Q: What does r2SCAN give for the fcc copper Σ9 (114)[1-10] symmetric tilt grain boundary (tensile loading along the GB normal, 0 K, lateral cell constrained, 54 sites, minimum in-plane width 2.5 Å, GBs 12 Å apart) (remark: not checked against measurements; a lower structure of the boundary may exist; the cell's two boundaries interact; the boundary rearranged before its highest stress)?
A: The ITS change from bulk (same loading direction, primitive cell) is -34.9 %.